Calculated properties

HSE06 ΔSCF on r²SCAN+rVV10 geometries gives a surface Al atom (bonded to 3 O, and to Cl of the adsorbate; 0.5 Å above the adsorbate-free surface's top heavy atom) beside reacted SiCl4 (split into Cl3Si (on Al and O) and Cl (on Al)) on bare α-Al2O3(0001) (coverage 0.73 per nm²) (remark: its lab check passed, but had no case like this; its calibration, in a metal, may not carry over; other products may be lower) a core-level Al 2p3/2 binding energy (from the vacuum level of the adsorbate-free surface, calibrated to one measured line) of 77.77 eV.